{"compound": "GaY2Ag", "space_group": "Fm-3m", "system": "on the lattice of MgY2Ag", "method": "PBEsol", "mean density of states in a window of roughly ±0.2 eV centred on EF [states/eV per atom]": 0.787, "average Fermi velocity [10⁵ m/s]": 2.575}
{"compound": "CaAu2", "space_group": "Imma", "method": "HISS", "mean density of states in a window of roughly ±0.2 eV centred on EF [states/eV per atom]": 0.263}
{"compound": "SrYGa2", "space_group": "Amm2", "system": "with the lattice vectors of SrCaGa2", "method": "SCAN+rVV10", "mean density of states in a window of roughly ±0.2 eV centred on EF [states/eV per atom]": 0.690, "average Fermi velocity [10⁵ m/s]": 3.582}
{"compound": "BaPt4Cd", "space_group": "F-43m", "system": "ε_biax = -1% in the (001) plane", "method": "PBEsol", "mean density of states in a window of roughly ±0.2 eV centred on EF [states/eV per atom]": 0.735, "ΔE vs. the undeformed cell [meV per atom]": 2.381, "mean in-plane stress σ∥ (positive = tensile) [GPa]": -2.071}
{"compound": "Sn2SSeTe2", "space_group": "P3m1", "method": "optB88-vdW", "mean density of states in a window of roughly ±0.2 eV centred on EF [states/eV per atom]": 0.330, "Hill-averaged shear modulus GH [GPa]": 10.67, "modulus of elasticity (Hill average) [GPa]": 28.55, "elastic stiffness constant C11 [GPa]": 67.70, "elastic stiffness constant C12 [GPa]": 23.04, "elastic stiffness constant C13 [GPa]": 24.37}
{"compound": "ZrPd3Au2", "space_group": "Cmmm", "system": "ε_biax = -2% in the (001) plane", "method": "LAK", "mean density of states in a window of roughly ±0.2 eV centred on EF [states/eV per atom]": 0.341}
{"compound": "Ta2HfSi6", "space_group": "C222", "method": "PBEsol", "mean density of states in a window of roughly ±0.2 eV centred on EF [states/eV per atom]": 0.210, "Hill-averaged shear modulus GH [GPa]": 143.2, "modulus of elasticity (Hill average) [GPa]": 339.7, "ν (Hill average)": 0.186, "vL (polycrystal) [km s⁻¹]": 6.465, "polycrystalline shear wave velocity [km s⁻¹]": 4.014}
{"compound": "AgPtCu", "space_group": "P4/nmm", "method": "r2SCAN-L", "mean density of states in a window of roughly ±0.2 eV centred on EF [states/eV per atom]": 0.366}
{"compound": "Ni6InSn", "space_group": "P-6m2", "method": "GAM", "mean density of states in a window of roughly ±0.2 eV centred on EF [states/eV per atom]": 1.083}
{"compound": "Zr6AgP2", "space_group": "P-62m", "method": "PBEsol", "mean density of states in a window of roughly ±0.2 eV centred on EF [states/eV per atom]": 0.871, "Hill-averaged shear modulus GH [GPa]": 60.28, "modulus of elasticity (Hill average) [GPa]": 157.3, "elastic stiffness constant C11 [GPa]": 212.5, "elastic stiffness constant C12 [GPa]": 98.83, "elastic stiffness constant C13 [GPa]": 100.6}
{"compound": "Mn2CoGa", "space_group": "F-43m", "system": "+3.6% biaxial strain parallel to (001), zero out-of-plane strain", "method": "PBEsol+SOC", "mean density of states in a window of roughly ±0.2 eV centred on EF [states/eV per atom]": 0.773, "maximum spin magnetic moment on a single atom [Bohr magnetons]": 3.397, "largest magnitude of the atomic orbital moment μL [Bohr magnetons]": 0.063}
{"compound": "YTiN", "space_group": "P4/nmm", "method": "LDA", "mean density of states in a window of roughly ±0.2 eV centred on EF [states/eV per atom]": 0.897}
{"compound": "CaLa2Te3", "space_group": "P-3m1", "method": "r2SCAN+SOC", "mean density of states in a window of roughly ±0.2 eV centred on EF [states/eV per atom]": 0.452}
{"compound": "rhombohedral lanthanum ferrite", "space_group": "R-3c", "system": "+2.4% biaxial strain parallel to (0001), zero out-of-plane strain", "experiment": "unstrained LaFeO3 (orthorhombic perovskite, Pnma): ordered moment = 4.4 μB (for Fe, neutron diffraction)", "method": "PBEsol+SOC", "mean density of states in a window of roughly ±0.2 eV centred on EF [states/eV per atom]": 0.536, "maximum spin magnetic moment on a single atom [Bohr magnetons]": 3.388, "largest magnitude of the atomic orbital moment μL [Bohr magnetons]": 0.057}
{"compound": "Sn2Cd2Se3Te", "space_group": "Pm", "system": "with the lattice vectors of Zn2Cd2Se3Te", "method": "r2SCAN", "mean density of states in a window of roughly ±0.2 eV centred on EF [states/eV per atom]": 0.037}
{"compound": "MgSc2Pd3", "space_group": "P4/mmm", "system": "+1.2% [110] uniaxial strain", "method": "mBEEF", "remark": "doubtful", "mean density of states in a window of roughly ±0.2 eV centred on EF [states/eV per atom]": 0.457}
{"compound": "Cd2LaZn3", "space_group": "P6/mmm", "method": "HSE06", "mean density of states in a window of roughly ±0.2 eV centred on EF [states/eV per atom]": 0.339}
{"compound": "barium-I", "system": "ε_biax = -1.5% in the (001) plane", "method": "LDA", "mean density of states in a window of roughly ±0.2 eV centred on EF [states/eV per atom]": 1.258, "average Fermi velocity [10⁵ m/s]": 4.069, "ΔE vs. the undeformed cell [meV per atom]": 0.931, "mean in-plane stress σ∥ (positive = tensile) [GPa]": -0.186}
{"compound": "Sc2HfTe4", "space_group": "Cmmm", "method": "vdW-DF2", "mean density of states in a window of roughly ±0.2 eV centred on EF [states/eV per atom]": 0.798}
{"compound": "Li5AgCu4", "space_group": "Cmmm", "method": "PBEsol", "mean density of states in a window of roughly ±0.2 eV centred on EF [states/eV per atom]": 0.319}
{"compound": "ZnLaPtAu", "space_group": "R3m", "method": "PBEsol", "mean density of states in a window of roughly ±0.2 eV centred on EF [states/eV per atom]": 0.430, "average Fermi velocity [10⁵ m/s]": 6.162, "Hill-averaged shear modulus GH [GPa]": 34.78, "modulus of elasticity (Hill average) [GPa]": 93.61, "elastic stiffness constant C11 [GPa]": 163.1, "elastic stiffness constant C12 [GPa]": 87.27}
{"compound": "TaMoNiAl", "space_group": "F-43m", "method": "PBEsol", "mean density of states in a window of roughly ±0.2 eV centred on EF [states/eV per atom]": 0.497, "average Fermi velocity [10⁵ m/s]": 2.448, "Hill-averaged shear modulus GH [GPa]": 72.73, "modulus of elasticity (Hill average) [GPa]": 194.5, "elastic stiffness constant C11 [GPa]": 291.9, "elastic stiffness constant C12 [GPa]": 153.1}
{"compound": "Cu2HgPbS4", "space_group": "I-42m", "method": "GAM", "mean density of states in a window of roughly ±0.2 eV centred on EF [states/eV per atom]": 0.235}
{"compound": "MoIr", "space_group": "Amm2", "method": "r2SCAN-L", "mean density of states in a window of roughly ±0.2 eV centred on EF [states/eV per atom]": 0.761}
{"compound": "Zr2GaP", "space_group": "R-3m", "method": "r2SCAN+SOC", "mean density of states in a window of roughly ±0.2 eV centred on EF [states/eV per atom]": 0.232, "average Fermi velocity [10⁵ m/s]": 3.693}
{"compound": "HfZrAg", "space_group": "P4/nmm", "method": "PBEsol", "mean density of states in a window of roughly ±0.2 eV centred on EF [states/eV per atom]": 0.943, "Hill-averaged shear modulus GH [GPa]": 44.46, "modulus of elasticity (Hill average) [GPa]": 117.7, "elastic stiffness constant C11 [GPa]": 153.3, "elastic stiffness constant C12 [GPa]": 93.44, "elastic stiffness constant C13 [GPa]": 97.06}
{"compound": "L12 TaIr3", "space_group": "Pm-3m", "method": "r2SCAN+SOC", "mean density of states in a window of roughly ±0.2 eV centred on EF [states/eV per atom]": 0.329, "average Fermi velocity [10⁵ m/s]": 6.100}
{"compound": "Mg4IrCu", "space_group": "I422", "method": "AM05", "mean density of states in a window of roughly ±0.2 eV centred on EF [states/eV per atom]": 0.233}
{"compound": "TiWAl", "space_group": "Fmm2", "method": "r2SCAN+SOC", "mean density of states in a window of roughly ±0.2 eV centred on EF [states/eV per atom]": 0.769}
{"compound": "PtZn3", "space_group": "P-6m2", "method": "PBEsol", "mean density of states in a window of roughly ±0.2 eV centred on EF [states/eV per atom]": 0.366, "average Fermi velocity [10⁵ m/s]": 7.537, "Hill-averaged shear modulus GH [GPa]": 44.98, "modulus of elasticity (Hill average) [GPa]": 120.8, "elastic stiffness constant C11 [GPa]": 179.8, "elastic stiffness constant C12 [GPa]": 94.56}
{"compound": "MgLaCo2P2", "space_group": "P-3m1", "method": "PBEsol", "mean density of states in a window of roughly ±0.2 eV centred on EF [states/eV per atom]": 0.590}
{"compound": "Ge3Pb3C2", "space_group": "Pmm2", "method": "r2SCAN", "mean density of states in a window of roughly ±0.2 eV centred on EF [states/eV per atom]": 0.281}